Calculated properties

With r²SCAN, we obtain for Y8Si (#63) a density of 4.33 g/cm³, an energy above competing phases of 65 meV/atom, a cohesive energy of 4.35 eV/atom and a states at Fermi level of 0.87 per eV per atom. Calculations on Cs2Au2CdBi2 (#72) with r²SCAN yield a density of 6.69 g/cm³, an energy above competing phases of 27 meV/atom and a cohesive energy of 2.35 eV/atom. Calculations on Zr2(CN2)N2 (P-3m1) with r²SCAN yield a density of 4.73 g/cm³, an energy above competing phases of -75 meV/atom and a cohesive energy of 6.73 eV/atom. Calculations on Cu4MgO3 (#2) with r²SCAN yield a density of 5.75 g/cm³ and a cohesive energy of 4.16 eV/atom. Calculations on Sr2Zn2TiN4 (#68) with r²SCAN yield a density of 5.41 g/cm³, an energy above competing phases of 87 meV/atom and a cohesive energy of 4.24 eV/atom. With r2SCAN+rVV10, we obtain for CoSb2Te5 (#147) a density of 6.47 g/cm³, an energy above competing phases of 47 meV/atom, a cohesive energy of 2.99 eV/atom and a states at Fermi level of 0.29 per eV per atom. Calculations on La3Hf4N3 (#147) with r²SCAN yield a density of 8.96 g/cm³, an energy above competing phases of 165 meV/atom, a cohesive energy of 6.18 eV/atom and a states at Fermi level of 0.53 per eV per atom. Calculations on CaMn3O4 (I-42m) with r²SCAN yield a density of 4.05 g/cm³, an energy above competing phases of 61 meV/atom and a cohesive energy of 5.07 eV/atom. With r2SCAN+rVV10, we obtain for FeScGeSe5 (Cmce) a density of 4.53 g/cm³, an energy above competing phases of 58 meV/atom and a cohesive energy of 4.13 eV/atom. With r²SCAN, we obtain for BaAg3GaSe4 (#12) a density of 6.32 g/cm³ and a cohesive energy of 3.43 eV/atom. Calculations on SrRh2O4 (#141) (no spin) with r²SCAN yield a density of 6.70 g/cm³ and a cohesive energy of 4.97 eV/atom. Calculations on Y2Mg4C3Se (P21/c) with r2SCAN+rVV10 yield a density of 3.47 g/cm³, an energy above competing phases of 63 meV/atom, a cohesive energy of 4.70 eV/atom and a states at Fermi level of 0.26 per eV per atom.